First-principles data

At the optB88-vdW on rev-vdW-DF2 geometries level, an ordered monolayer of the carboxylic acid C7HF5O2 (R-COOH → RCOO* + ½ H2, R = pentafluorophenyl) on bare Cu(100) (3.16 molecules per nm², 2 per cell) (remark: this kind of calculation missed its lab check; such changes were mostly too negative; noisy by about 0.05 eV) shows a ΔΦ of 0.17 eV.
According to BEEF-vdW on rev-vdW-DF2 geometries, an ordered monolayer of the thiol C11H25NS (R-SH → RS* + ½ H2, R = 11-aminoundecyl) on pristine (111) facet of Rh (5.36 molecules/nm², 1 per cell) (remark: this kind of calculation missed its lab check; such changes were mostly too negative) has a ΔΦ of -2.01 eV.
According to r2SCAN+rVV10 on rev-vdW-DF2 geometries, an ordered monolayer of the carboxylic acid C7H6O2 (R-COOH → RCOO* + H*, R = phenyl, H* on a surface anion) on clean MgO(100) surface (3.25 molecules/nm², 2 per cell) (remark: this kind of calculation missed its lab check; such changes were mostly too negative) has a work function change upon coating (vacuum level shift, no band bending) of 0.52 eV.
At the r2SCAN+rVV10 on rev-vdW-DF2 geometries level, an ordered monolayer of the sulfonic acid C4H10O3S (R-SO3H → RSO3* + ½ H2, R = butyl) on pristine (111) facet of Al (3.63 molecules/nm², 1 per cell) (remark: this kind of calculation missed its lab check; such changes were mostly too negative; a thicker slab binds a little more weakly) shows a ΔΦ of -0.63 eV.